DFT results

Cu4 Ni5 Pt4 (space group I4/m, #87); r²SCAN; resistivity–mean free path product along the worst axis: 13.3 ×10⁻¹⁶ Ω m²; transport spin polarisation: 60 %